{"compound": "Ga2Se2Te", "space_group": "R3m", "method": "r²SCAN+rVV10", "formation energy [eV per atom]": -0.40}
{"compound": "Al5CoCu4", "space_group": "P4/mmm", "system": "on the lattice of Ir4CoAl5", "method": "r²SCAN", "magnetic moment [μB per atom]": 0.08}
{"compound": "C4N5Se3", "space_group": "P-1", "system": "-1% biaxial strain in the (001) plane", "method": "HSE03", "calculated band gap [eV]": 0.00}
{"compound": "InAlMgSiO6", "space_group": "R3", "method": "HSE06", "electron effective mass [electron masses]": 0.37}
{"compound": "Sn4Mo3ReW4", "space_group": "Amm2", "method": "HSE06", "density of states within about 0.4 eV of the Fermi level [states/eV per atom]": 0.312}
{"compound": "W2TiO8", "space_group": "P-3m1", "system": "on the lattice of ZrW2O8", "method": "r²SCAN+rVV10", "hole mass (harmonic mean over directions) [m_e]": 3.936}
{"compound": "BiInKCs", "space_group": "R3m", "method": "LDA", "volume [Å³ per atom]": 39.2}
{"compound": "TaO2", "space_group": "I41/a", "system": "+1.5% shear strain between [110] and [001]", "method": "HSEsol", "electron effective mass [electron masses]": 1.11}
{"compound": "SrMg2Sb2O8", "space_group": "P-3", "method": "AM05", "calculated smallest direct gap [eV]": 2.326}
{"compound": "C17H22B10", "space_group": "P-1", "system": "at 0.5 GPa", "method": "HSE06+D3", "electron effective mass [electron masses]": 4.50}
{"compound": "PtAl5", "space_group": "P-3m1", "method": "WC", "density of states within about 0.2 eV of the Fermi level [states/eV per atom]": 0.383}
{"compound": "Mn5Al", "space_group": "Cmmm", "method": "PBEsol", "bulk modulus [GPa]": 213}
{"compound": "SnAlCu6", "space_group": "P-6m2", "method": "r²SCAN", "bulk modulus [GPa]": 139}
{"compound": "IrCo3TaNb", "space_group": "R3m", "method": "MACE-MPA-0 (machine-learned potential)", "lowest optical phonon at the zone centre (negative if imaginary) [cm⁻¹]": 47.12}
{"compound": "C3Cl3N3", "space_group": "C2/c", "system": "at 2 GPa", "method": "r²SCAN+D4", "hole mass (harmonic mean over directions) [m_e]": 1.504}
{"compound": "AlSc4SeS2", "space_group": "P2/m", "method": "PBEsol", "remark": "without LO-TO splitting", "highest zone-center phonon [cm⁻¹]": 359}